Sr2PdGe2 [C2/m, monoclinic], point defect V_Sr⁰ (11-fold site), 30-atom simulation cell; GGA-PBEsol; mean density of states in a window of roughly ±0.4 eV centred on E_F 0.535 states/eV per atom
Ga2Al2NP3 [P1, triclinic], point defect V_P⁰ (site 2 of 3), 32-atom supercell, elemental reference states; r2SCAN+D3(BJ); formation enthalpy 3.02 eV
Sr2ZrO4(010) surface [Pbam, orthorhombic], 5.1 Å thick film; r²SCAN; EA 1.12 eV
B20 cobalt monosilicide [P213, cubic], point defect Ag_Si, 3.12% Ag doping; r²SCAN (remark: doubtful: the moment doesn't fit the electron count, so bands are partly filled on this k-mesh); total magnetic moment per cell 3.976 μB; largest on-site spin moment 0.721 μB
CaAg2In [Fm-3m], (110) surface, 7.3 Å film; r²SCAN; computed E_gap 0.00 eV
ordered Hf0.6Ti0.4N(110) surface [I4/mmm, tetragonal], 8.8 Å thick film; HISS; computed E_gap 0.00 eV
K2LiAlP2 [Ibam, orthorhombic]; WC; formation energy -0.71 eV/atom
ScVAs2O8 [C2/m, monoclinic]; r²SCAN; volume per atom 12.2 Å³/atom
Sr2Ca2In2N [I41/amd], (110) surface, 5.5 Å film; GGA-PBEsol; surface energy σ 0.85 J/m²
Zr2Pd3NiAl2(11-20) surface [P3m1, trigonal], 6.3 Å thick film; HISS; mean density of states in a window of roughly ±0.2 eV centred on E_F 0.588 states/eV per atom
Ag3Te2 [P-421m]; GGA-PBEsol; mean density of states in a window of roughly ±0.2 eV centred on E_F 0.723 states/eV per atom; arithmetic mean of the Voigt and Reuss shear moduli 10.67 GPa; E_VRH 30.08 GPa; c11 65.01 GPa; c12 41.08 GPa; c13 55.47 GPa
Mo2Cr [P-3m1], (0001) surface, 7.9 Å film; r²SCAN; electron work function 3.94 eV